Computed values

Compound & Symmetry & Method & Remark & Magnetization M [μ_B/atom] \\
\hline
Cl1 Dy1 S1 & P21/c, #14 & r²SCAN+rVV10 & 4f moments left out & 0.00 \\
Ca3UN4 & I4/mmm & HSE & - & 0.00 \\
alpha-cristobalite GeO2 & P41212 & r²SCAN & - & 0.00 \\
As2 P1 Sr1 & C2/m, #12 & r²SCAN & - & 0.00 \\